First-principles data

According to DFT-r2SCAN, CoMn4O8 (No. 12) has a minimum manganese–oxygen bond distance d_min of 1.90 Å and a minimum cobalt–oxygen bond distance d_min of 1.91 Å.

According to DFT-r2SCAN, AlSiP3 (Pnma) has a nearest-neighbour spacing d(P–P) of 2.18 Å, a minimum silicon–phosphorus bond distance d_min of 2.24 Å and a minimum aluminum–phosphorus bond distance d_min of 2.46 Å.

At the r²SCAN+rVV10 level, PuHBrCl (R3m) shows a minimum plutonium–hydrogen bond distance d_min of 2.26 Å, a minimum plutonium–chlorine bond distance d_min of 2.85 Å and a minimum hydrogen–bromine bond distance d_min of 2.96 Å.

According to r²SCAN+rVV10, MgCd3Te4 (No. 215) has a minimum magnesium–tellurium bond distance d_min of 2.78 Å and a minimum cadmium–tellurium bond distance d_min of 2.82 Å.

At the r²SCAN+U level, Sr3ScCrO6 (No. 167) shows a minimum chromium–oxygen bond distance d_min of 2.01 Å, a minimum scandium–oxygen bond distance d_min of 2.14 Å and a minimum strontium–oxygen bond distance d_min of 2.48 Å.

At the DFT-r2SCAN level, Ti2TlC (P63/mmc) shows a minimum titanium–carbon bond distance d_min of 2.13 Å and a minimum titanium–thallium bond distance d_min of 3.04 Å.

At the DFT-r2SCAN level, Sr2CuTeO6 (No. 87) shows a minimum tellurium–oxygen bond distance d_min of 1.92 Å, a minimum copper–oxygen bond distance d_min of 1.97 Å and a minimum strontium–oxygen bond distance d_min of 2.63 Å.

At the DFT-r2SCAN level, AcVGe3 (No. 194) shows a nearest-neighbour spacing d(Ge–Ge) of 2.60 Å, a minimum vanadium–germanium bond distance d_min of 2.63 Å and a minimum actinium–germanium bond distance d_min of 3.20 Å.

At the DFT-r2SCAN level, VAs (No. 63) shows a minimum vanadium–arsenic bond distance d_min of 2.53 Å.

According to DFT-r2SCAN, Ba4Zr3TiO12 (No. 123) has a minimum titanium–oxygen bond distance d_min of 1.93 Å, a minimum zirconium–oxygen bond distance d_min of 2.08 Å and a minimum barium–oxygen bond distance d_min of 2.84 Å.

According to r²SCAN+rVV10, Sb(SeO3)2 (R3) has a minimum selenium–oxygen bond distance d_min of 1.71 Å and a minimum antimony–oxygen bond distance d_min of 2.12 Å.

At the r²SCAN+U level, 3R-AgNiO2 (No. 166) shows a minimum nickel–oxygen bond distance d_min of 1.97 Å and a minimum silver–oxygen bond distance d_min of 2.06 Å.

At the r²SCAN+rVV10 level, Bi2Ge3Te6 (R3m) shows a minimum germanium–tellurium bond distance d_min of 2.81 Å and a minimum bismuth–tellurium bond distance d_min of 3.04 Å.

According to DFT-r2SCAN, NbS (No. 187) has a minimum niobium–sulfur bond distance d_min of 2.52 Å.

According to DFT-r2SCAN, arsenopyrite-type RuSbTe (No. 14) has a minimum ruthenium–tellurium bond distance d_min of 2.60 Å and a minimum ruthenium–antimony bond distance d_min of 2.68 Å.

At the r²SCAN+rVV10 level, Nb2NiSe4S2 (No. 12) shows a minimum nickel–selenium bond distance d_min of 2.31 Å and a minimum niobium–sulfur bond distance d_min of 2.50 Å.

According to DFT-r2SCAN, BaFeTeO6 (C2) has a minimum iron–oxygen bond distance d_min of 1.86 Å, a minimum tellurium–oxygen bond distance d_min of 1.89 Å and a minimum barium–oxygen bond distance d_min of 2.69 Å.

According to r²SCAN+rVV10, Rb2Hg3S4 (No. 72) has a minimum mercury–sulfur bond distance d_min of 2.36 Å and a minimum rubidium–sulfur bond distance d_min of 3.38 Å.

At the DFT-r2SCAN level, Sc5AsS4 (No. 71) shows a minimum scandium–sulfur bond distance d_min of 2.61 Å and a minimum scandium–arsenic bond distance d_min of 2.63 Å.

At the r²SCAN+rVV10 level, PbSnIBr3 (Cmcm) shows a minimum tin–bromine bond distance d_min of 2.98 Å, a minimum tin–iodine bond distance d_min of 3.00 Å and a minimum lead–bromine bond distance d_min of 3.02 Å.

According to DFT-r2SCAN, MgCuP (No. 62) has a minimum copper–phosphorus bond distance d_min of 2.40 Å and a minimum magnesium–phosphorus bond distance d_min of 2.58 Å.

At the r²SCAN+rVV10 level, C6H5O7PSSn2 (No. 2) shows a minimum hydrogen–oxygen bond distance d_min of 0.97 Å, a minimum hydrogen–carbon bond distance d_min of 1.08 Å, a nearest-neighbour spacing d(C–C) of 1.39 Å, a minimum oxygen–sulfur bond distance d_min of 1.46 Å, a minimum phosphorus–oxygen bond distance d_min of 1.52 Å and a minimum tin–oxygen bond distance d_min of 2.12 Å.

According to DFT-r2SCAN, antiperovskite Sc3InN (No. 221) has a minimum scandium–nitrogen bond distance d_min of 2.23 Å and a minimum scandium–indium bond distance d_min of 3.15 Å.

At the r²SCAN+rVV10 level, UNBr (P4/nmm) shows a minimum uranium–nitrogen bond distance d_min of 2.29 Å and a minimum uranium–bromine bond distance d_min of 3.23 Å.